First-principles data

| Compound | Symmetry | Functional | Result |
|---|---|---|---|
| orthorhombic AlLi3SiO5 | Pna21, No. 33 | r2SCAN | one-dimensional r.m.s. amplitude of vibration of lithium atoms at 298 K 0.103 angstrom; one-dimensional r.m.s. amplitude of vibration of aluminum atoms at 298 K 0.066 angstrom; one-dimensional r.m.s. amplitude of vibration of silicon atoms at 298 K 0.065 angstrom; one-dimensional r.m.s. amplitude of vibration of oxygen atoms at 298 K 0.080 angstrom |
| orthorhombic intermetallic FeCo6Al5 | Cmmm, No. 65 | r2SCAN | one-dimensional r.m.s. amplitude of vibration of iron atoms at 298 K 0.058 angstrom; one-dimensional r.m.s. amplitude of vibration of cobalt atoms at 298 K 0.060 angstrom; one-dimensional r.m.s. amplitude of vibration of aluminum atoms at 298 K 0.063 angstrom |
| tetragonal barium tin oxide (Ba4Sn3O10) | I4/mmm, No. 139 | r2SCAN | one-dimensional r.m.s. amplitude of vibration of barium atoms at 298 K 0.076 angstrom; one-dimensional r.m.s. amplitude of vibration of tin atoms at 298 K 0.053 angstrom; one-dimensional r.m.s. amplitude of vibration of oxygen atoms at 298 K 0.091 angstrom |
| tetragonal intermetallic FeCo4Al5 | P4/mmm, No. 123 | r2SCAN | one-dimensional r.m.s. amplitude of vibration of iron atoms at 298 K 0.064 angstrom; one-dimensional r.m.s. amplitude of vibration of cobalt atoms at 298 K 0.058 angstrom; one-dimensional r.m.s. amplitude of vibration of aluminum atoms at 298 K 0.063 angstrom |
| orthorhombic rubidium gallium hydride (RbGaH2) | Pnma, No. 62 | r2SCAN | one-dimensional r.m.s. amplitude of vibration of rubidium atoms at 298 K 0.159 angstrom; one-dimensional r.m.s. amplitude of vibration of gallium atoms at 298 K 0.128 angstrom; one-dimensional r.m.s. amplitude of vibration of hydrogen atoms at 298 K 0.202 angstrom |
| tetragonal intermetallic Fe7Co | P4/mmm, No. 123 | r2SCAN | one-dimensional r.m.s. amplitude of vibration of iron atoms at 298 K 0.065 angstrom; one-dimensional r.m.s. amplitude of vibration of cobalt atoms at 298 K 0.063 angstrom |
| Hf3GeO8 | P-43m | r2SCAN | one-dimensional r.m.s. amplitude of vibration of hafnium atoms at 298 K 0.054 angstrom; one-dimensional r.m.s. amplitude of vibration of germanium atoms at 298 K 0.055 angstrom; one-dimensional r.m.s. amplitude of vibration of oxygen atoms at 298 K 0.069 angstrom |
| TaW | Fd-3m | r2SCAN | one-dimensional r.m.s. amplitude of vibration of tantalum atoms at 298 K 0.054 angstrom; one-dimensional r.m.s. amplitude of vibration of tungsten atoms at 298 K 0.054 angstrom |
| Nd4N2Te3 | Pnma | r2SCAN+rVV10 | one-dimensional r.m.s. amplitude of vibration of neodymium atoms at 298 K 0.092 angstrom; one-dimensional r.m.s. amplitude of vibration of nitrogen atoms at 298 K 0.093 angstrom; one-dimensional r.m.s. amplitude of vibration of tellurium atoms at 298 K 0.102 angstrom |
| tetragonal hafnium germanide (Hf3Ge) | P42/n, No. 86 | r2SCAN | one-dimensional r.m.s. amplitude of vibration of hafnium atoms at 298 K 0.072 angstrom; one-dimensional r.m.s. amplitude of vibration of germanium atoms at 298 K 0.069 angstrom |
| 3R-MoSe2 | - | r2SCAN+rVV10 | one-dimensional r.m.s. amplitude of vibration of molybdenum atoms at 298 K 0.070 angstrom; one-dimensional r.m.s. amplitude of vibration of selenium atoms at 298 K 0.078 angstrom |
| trigonal strontium calcium oxide (Sr2CaO3) | P-3m1, No. 164 | r2SCAN | one-dimensional r.m.s. amplitude of vibration of strontium atoms at 298 K 0.074 angstrom; one-dimensional r.m.s. amplitude of vibration of calcium atoms at 298 K 0.079 angstrom; one-dimensional r.m.s. amplitude of vibration of oxygen atoms at 298 K 0.084 angstrom |
| MoTeSe | R3m | r2SCAN+rVV10 | one-dimensional r.m.s. amplitude of vibration of molybdenum atoms at 298 K 0.072 angstrom; one-dimensional r.m.s. amplitude of vibration of tellurium atoms at 298 K 0.078 angstrom; one-dimensional r.m.s. amplitude of vibration of selenium atoms at 298 K 0.078 angstrom |
| Na4HgP2 | R-3m | r2SCAN+rVV10 | one-dimensional r.m.s. amplitude of vibration of sodium atoms at 298 K 0.154 angstrom; one-dimensional r.m.s. amplitude of vibration of mercury atoms at 298 K 0.132 angstrom; one-dimensional r.m.s. amplitude of vibration of phosphorus atoms at 298 K 0.122 angstrom |
| cubic copper zirconium tungsten sulfide (Cu6ZrWS8) | F-43m, No. 216 | r2SCAN | one-dimensional r.m.s. amplitude of vibration of copper atoms at 298 K 0.126 angstrom; one-dimensional r.m.s. amplitude of vibration of zirconium atoms at 298 K 0.079 angstrom; one-dimensional r.m.s. amplitude of vibration of tungsten atoms at 298 K 0.077 angstrom; one-dimensional r.m.s. amplitude of vibration of sulfur atoms at 298 K 0.100 angstrom |
| orthorhombic ZnBaOSe | Cmcm, No. 63 | r2SCAN | one-dimensional r.m.s. amplitude of vibration of barium atoms at 298 K 0.099 angstrom; one-dimensional r.m.s. amplitude of vibration of zinc atoms at 298 K 0.090 angstrom; one-dimensional r.m.s. amplitude of vibration of oxygen atoms at 298 K 0.124 angstrom; one-dimensional r.m.s. amplitude of vibration of selenium atoms at 298 K 0.095 angstrom |
| HfZrO4 | I41md | r2SCAN | one-dimensional r.m.s. amplitude of vibration of hafnium atoms at 298 K 0.060 angstrom; one-dimensional r.m.s. amplitude of vibration of zirconium atoms at 298 K 0.063 angstrom; one-dimensional r.m.s. amplitude of vibration of oxygen atoms at 298 K 0.075 angstrom |
| monoclinic iridium phosphide (IrP2) | P21/c, No. 14 | r2SCAN | one-dimensional r.m.s. amplitude of vibration of iridium atoms at 298 K 0.045 angstrom; one-dimensional r.m.s. amplitude of vibration of phosphorus atoms at 298 K 0.054 angstrom |
| monoclinic K2TeBr6 | P21/c, No. 14 | r2SCAN+rVV10 | one-dimensional r.m.s. amplitude of vibration of potassium atoms at 298 K 0.219 angstrom; one-dimensional r.m.s. amplitude of vibration of tellurium atoms at 298 K 0.156 angstrom; one-dimensional r.m.s. amplitude of vibration of bromine atoms at 298 K 0.193 angstrom |
| monoclinic CaTe3O8 | C2/c, No. 15 | r2SCAN | one-dimensional r.m.s. amplitude of vibration of calcium atoms at 298 K 0.084 angstrom; one-dimensional r.m.s. amplitude of vibration of tellurium atoms at 298 K 0.071 angstrom; one-dimensional r.m.s. amplitude of vibration of oxygen atoms at 298 K 0.089 angstrom |
| tetragonal rubidium manganese antimonide (RbMnSb) | P4/nmm, No. 129 | r2SCAN+rVV10 | one-dimensional r.m.s. amplitude of vibration of rubidium atoms at 298 K 0.137 angstrom; one-dimensional r.m.s. amplitude of vibration of manganese atoms at 298 K 0.116 angstrom; one-dimensional r.m.s. amplitude of vibration of antimony atoms at 298 K 0.110 angstrom |
| rhombohedral aluminum iridium fluoride (AlIrF6) | R-3, No. 148 | r2SCAN | one-dimensional r.m.s. amplitude of vibration of aluminum atoms at 298 K 0.071 angstrom; one-dimensional r.m.s. amplitude of vibration of iridium atoms at 298 K 0.064 angstrom; one-dimensional r.m.s. amplitude of vibration of fluorine atoms at 298 K 0.094 angstrom |
| monoclinic barium calcium molybdenum oxide (Ba3CaMo2O9) | C2, No. 5 | r2SCAN+U | one-dimensional r.m.s. amplitude of vibration of barium atoms at 298 K 0.088 angstrom; one-dimensional r.m.s. amplitude of vibration of calcium atoms at 298 K 0.066 angstrom; one-dimensional r.m.s. amplitude of vibration of molybdenum atoms at 298 K 0.058 angstrom; one-dimensional r.m.s. amplitude of vibration of oxygen atoms at 298 K 0.103 angstrom |
| monoclinic Ta2La2O7F2 | C2/m, No. 12 | r2SCAN | one-dimensional r.m.s. amplitude of vibration of lanthanum atoms at 298 K 0.071 angstrom; one-dimensional r.m.s. amplitude of vibration of tantalum atoms at 298 K 0.061 angstrom; one-dimensional r.m.s. amplitude of vibration of oxygen atoms at 298 K 0.088 angstrom; one-dimensional r.m.s. amplitude of vibration of fluorine atoms at 298 K 0.099 angstrom |